Simulation summary

With PBEsol, we obtain for a (11-20)-oriented N2 Nb1 V1 surface (P3m1, trigonal) (6.1-Å-thick slab) an average distance from each atom to its closest neighbor of 1.885 Å, a slab thickness between the outermost nuclei of 4.858 Å and a shortest interatomic distance d_min of 1.784 Å.
Calculations on a (10-10)-oriented Mo1 N2 V1 surface (P-3m1, trigonal) (7.2-Å-thick slab) with PBEsol yield an average distance from each atom to its closest neighbor of 2.015 Å, a slab thickness between the outermost nuclei of 6.058 Å and a shortest interatomic distance d_min of 1.957 Å.
Calculations on the (010) surface of cerussite (lead(II) carbonate) (5.2-Å-thick slab) with PBEsol yield an average distance from each atom to its closest neighbor of 1.500 Å, a slab thickness between the outermost nuclei of 4.542 Å and a shortest interatomic distance d_min of 1.250 Å.
With PBEsol, we obtain for the (100) surface of Ti3Cr2N5 (C2/m) (12.8 Å film) an average distance from each atom to its closest neighbor of 1.959 Å, a slab thickness between the outermost nuclei of 11.67 Å and a shortest interatomic distance d_min of 1.767 Å.